First-principles data

formula & space group & system & functional & remark & result \\
\hline
4H-SiC & P63mc & interstitial Fe, 4H polytype, charge -2, no free-carrier scattering, averaged over directions & PBEsol (partly with r²SCAN force constants) + T-matrix and Boltzmann transport & the same calculation in r2SCAN missed its lab check on dopants that give free carriers; the defect's scattering is probably a little low; from a small supercell, whose images affect the defect strongly & lattice thermal conductivity at 300 K (1e17 defects/cm³) 424 W/(m K); lattice thermal conductivity at 300 K (1e18 defects/cm³) 414 W/(m K); lattice thermal conductivity at 300 K (1e19 defects/cm³) 344 W/(m K); lattice thermal conductivity at 300 K (1e20 defects/cm³) 185 W/(m K) \\
beta-Si3N4 & - & boron at an interstitial site, defects of charge +1 at 1×10²⁰ cm⁻³, no scattering by free electrons or holes, mean over crystal directions & PBEsol (partly with r²SCAN force constants) + T-matrix and Boltzmann transport & the same calculation in r2SCAN missed its lab check on dopants that give free carriers; the defect's scattering is probably a little low; this method makes the pure crystal's conductivity far too high & lattice thermal conductivity at 300 K (free paths limited by boundaries to 20 nm) 17.4 W/(m K); lattice thermal conductivity at 300 K (free paths limited by boundaries to 100 nm) 33.9 W/(m K); lattice thermal conductivity at 300 K (free paths limited by boundaries to 1000 nm) 58.0 W/(m K) \\
ZnInGaO4 & R3m & Cr on Zn's site, ordered model, charge +2, 2 unpaired electrons, no free-carrier scattering, 1e20 defects/cm³, averaged over directions & PBEsol (partly with r²SCAN force constants) + T-matrix and Boltzmann transport & the same calculation in r2SCAN missed its lab check on dopants that give free carriers; leaves out scattering by the defect's spin or reorientation; the real, disordered material conducts heat much less well & lattice thermal conductivity at 300 K (with only the defect's mass change) 23.0 W/(m K) \\
zinc-blende GaAs & F-43m & Na on Ga's site, charge -2, no free-carrier scattering, 1e20 defects/cm³ & HSE06 (partly with r²SCAN force constants) + T-matrix and Boltzmann transport & the same calculation in r2SCAN missed its lab check on dopants that give free carriers; the defect's scattering is probably a little low & lattice thermal conductivity at 300 K (with only the defect's force-constant change) 20.2 W/(m K) \\
alpha-Al2O3 & R-3c & Mn on Al's site, charge -1, 5 unpaired electrons, no free-carrier scattering, 1e20 defects/cm³ & HSE06 (partly with r²SCAN force constants) + T-matrix and Boltzmann transport & the same calculation in r2SCAN missed its lab check on dopants that give free carriers; the defect's scattering is probably a little low; leaves out scattering by the defect's spin or reorientation & lattice thermal conductivity at 300 K (perpendicular to c) 30.6 W/(m K); lattice thermal conductivity at 300 K (along c) 31.3 W/(m K) \\
zinc-blende InP & #216 & aluminum at an interstitial site, 1×10²⁰ cm⁻³ of defects in the +3 charge state, neglecting phonon-carrier scattering & r²SCAN + T-matrix and Boltzmann transport & this method missed its lab check on dopants that give free carriers; the defect's scattering is probably a little low & lattice thermal conductivity at 300 K (with only the defect's force-constant change, as if it had no mass) 23.7 W/(m K) \\
wurtzite AlN & P63mc & Mn on Al's site, neutral, 4 unpaired electrons, 1e20 defects/cm³ & HSE06 (partly with r²SCAN force constants) + T-matrix and Boltzmann transport & the same calculation in r2SCAN missed its lab check; leaves out scattering by the defect's spin or reorientation & lattice thermal conductivity at 300 K (perpendicular to c) 147 W/(m K); lattice thermal conductivity at 300 K (along c) 152 W/(m K) \\
C & Fd-3m & interstitial Fe, neutral, 2 unpaired electrons & HSE06 (partly with r²SCAN force constants) + T-matrix and Boltzmann transport & the same calculation in r2SCAN missed its lab check; leaves out scattering by the defect's spin or reorientation; from a small supercell, whose images affect the defect strongly & lattice thermal conductivity at 300 K (1e17 defects/cm³) 2580 W/(m K); lattice thermal conductivity at 300 K (1e18 defects/cm³) 2300 W/(m K); lattice thermal conductivity at 300 K (1e19 defects/cm³) 1320 W/(m K); lattice thermal conductivity at 300 K (1e20 defects/cm³) 422 W/(m K) \\
BN & #216 & arsenic at an interstitial site, +3 charge state, excluding phonon scattering by free carriers & r²SCAN + T-matrix and Boltzmann transport & this method missed its lab check on dopants that give free carriers; the defect's scattering is probably a little low; rough, as it's largely extrapolated to long waves & lattice thermal conductivity at 300 K (1e21 defects/cm³) 65.2 W/(m K) \\
wurtzite ZnO & - & hydrogen at the oxygen position, +1 charge state, excluding phonon scattering by free carriers, isotropic average & r²SCAN + T-matrix and Boltzmann transport & this method missed its lab check on dopants that give free carriers; the defect's scattering is probably a little low; rough, as an atom is too loosely held to be harmonic & lattice thermal conductivity at 300 K (1e17 defects/cm³) 48.0 W/(m K); lattice thermal conductivity at 300 K (1e18 defects/cm³) 47.4 W/(m K); lattice thermal conductivity at 300 K (1e19 defects/cm³) 42.7 W/(m K); lattice thermal conductivity at 300 K (1e20 defects/cm³) 26.5 W/(m K); lattice thermal conductivity at 300 K (1e21 defects/cm³) 9.46 W/(m K) \\
bixbyite In2O3 & Ia-3 & C on In's site, C2-symmetric In site, charge +1, C relaxed off the site, like an interstitial beside a vacancy, no free-carrier scattering, 1e20 defects/cm³ & HSE06 (partly with r²SCAN force constants) + T-matrix and Boltzmann transport & the same calculation in r2SCAN missed its lab check on dopants that give free carriers; rough, as an atom is too loosely held to be harmonic & lattice thermal conductivity at 300 K (with only the defect's mass change) 12.2 W/(m K) \\
wurtzite GaN & - & boron at an interstitial site, +3 charge state, excluding phonon scattering by free carriers, isotropic average & r²SCAN + T-matrix and Boltzmann transport & this method missed its lab check on dopants that give free carriers; the defect's scattering is probably a little low & lattice thermal conductivity at 300 K (1e17 defects/cm³) 239 W/(m K); lattice thermal conductivity at 300 K (1e18 defects/cm³) 224 W/(m K); lattice thermal conductivity at 300 K (1e19 defects/cm³) 162 W/(m K); lattice thermal conductivity at 300 K (1e20 defects/cm³) 69.0 W/(m K) \\
wurtzite BeO & #186 & hydrogen at an interstitial site, 1×10²⁰ cm⁻³ of defects in the +1 charge state, neglecting phonon-carrier scattering & HSE06 (partly with r²SCAN force constants) + T-matrix and Boltzmann transport & the same calculation in r2SCAN missed its lab check on dopants that give free carriers; the defect's scattering is probably a little low; rough, as an atom is too loosely held to be harmonic & lattice thermal conductivity at 300 K (perpendicular to c) 183 W/(m K); lattice thermal conductivity at 300 K (along c) 169 W/(m K) \\
diamond cubic Si & Fd-3m & interstitial Fe, charge +1, 3 unpaired electrons, no free-carrier scattering & r²SCAN + T-matrix and Boltzmann transport & this method missed its lab check on dopants that give free carriers; leaves out scattering by the defect's spin or reorientation; rough, as its electronic state depends on the k-points & lattice thermal conductivity at 300 K (1e17 defects/cm³) 164 W/(m K); lattice thermal conductivity at 300 K (1e18 defects/cm³) 161 W/(m K); lattice thermal conductivity at 300 K (1e19 defects/cm³) 141 W/(m K); lattice thermal conductivity at 300 K (1e20 defects/cm³) 85.3 W/(m K); lattice thermal conductivity at 300 K (1e21 defects/cm³) 33.8 W/(m K) \\
m-HfO2 & - & oxygen vacancies, O site with CN = 3, uncharged, mean over directions & r²SCAN + T-matrix and Boltzmann transport & this method missed its lab check; the host's anharmonic force constants fit less well than usual; a lower structure may have been missed; this charge state may not be the stable one & lattice thermal conductivity at 300 K (1e17 defects/cm³) 13.0 W/(m K); lattice thermal conductivity at 300 K (1e18 defects/cm³) 13.0 W/(m K); lattice thermal conductivity at 300 K (1e19 defects/cm³) 12.8 W/(m K); lattice thermal conductivity at 300 K (1e20 defects/cm³) 11.5 W/(m K); lattice thermal conductivity at 300 K (1e21 defects/cm³) 7.32 W/(m K) \\
zinc-blende AlAs & - & antimony at the aluminum position, 1×10²⁰ cm⁻³ of defects in the +2 charge state, neglecting phonon-carrier scattering & PBEsol (partly with r²SCAN force constants) + T-matrix and Boltzmann transport & the same calculation in r2SCAN missed its lab check on dopants that give free carriers; the defect's scattering is probably a little low; from a small supercell, whose images affect the defect strongly & lattice thermal conductivity at 300 K (free paths limited by boundaries to 20 nm) 6.02 W/(m K); lattice thermal conductivity at 300 K (free paths limited by boundaries to 100 nm) 11.9 W/(m K); lattice thermal conductivity at 300 K (free paths limited by boundaries to 1000 nm) 20.1 W/(m K) \\
β-Ga2O3 & - & lanthanum at the gallium position, octahedral Ga site, neutral charge state, defect concentration 1 × 10²⁰ cm⁻³, lattice parameters b < c < a & HSE06 (partly with r²SCAN force constants) + T-matrix and Boltzmann transport & the same calculation in r2SCAN missed its lab check & lattice thermal conductivity at 300 K (along a) 8.93 W/(m K); lattice thermal conductivity at 300 K (along b) 14.3 W/(m K); lattice thermal conductivity at 300 K (perpendicular to a and b) 11.6 W/(m K) \\
wurtzite InN & - & nitrogen vacancies, +3 charge state, excluding phonon scattering by free carriers, isotropic average & PBEsol (partly with r²SCAN force constants) + T-matrix and Boltzmann transport & the same calculation in r2SCAN missed its lab check on dopants that give free carriers; the defect's scattering is probably a little low; the host's gap nearly or wholly closes in this functional; a lower structure may have been missed; this charge state may not be the stable one & lattice thermal conductivity at 300 K (1e17 defects/cm³) 111 W/(m K); lattice thermal conductivity at 300 K (1e18 defects/cm³) 107 W/(m K); lattice thermal conductivity at 300 K (1e19 defects/cm³) 83.4 W/(m K); lattice thermal conductivity at 300 K (1e20 defects/cm³) 38.0 W/(m K); lattice thermal conductivity at 300 K (1e21 defects/cm³) 11.4 W/(m K) \\